DFT results

compound  symmetry  case  theory  remark  result
ordered crystalline ZnGaInO₄  -  Br interstitial migration, charge state +1  HSE06  -  migration energy (E_m) parallel to [0 1 0] 1.25 eV
TiO2  I41/amd  P migration by the interstitial mechanism, anatase, charge +5  HSE06  -  three-dimensional migration energy 2.49 eV
Ni3Sn-type Ni₃Zr  -  Ni interstitial migration, path: the easiest  r2SCAN on a learned potential's paths  -  diffusion energy barrier 0.34 eV
SnGa₂CdAs₄  I4̄2m  V(Cd) migration, ion charge: 2, path: the easiest  r2SCAN+rVV10 on a learned potential's paths  -  diffusion energy barrier 2.74 eV
zircon-type ZrSiO₄  -  Al interstitial migration, charge state +3  HSE06  this method missed its lab check  energy barrier to migration along [0 0 1] 0.51 eV
rhombohedral YOF  -  V(F) migration, charge state +1  r2SCAN  not checked against measurements  hopping barrier ΔE_m for the shortest site-to-site jump (2.58 Å) 0.13 eV
TaSbO₄  Pnna  V(Sb) migration, ion charge: 3, path: the easiest  r2SCAN on a learned potential's paths  -  diffusion energy barrier 1.75 eV
fcc Pd  -  Pd interstitial migration, path: the easiest  r2SCAN on a learned potential's paths  -  diffusion energy barrier 0.29 eV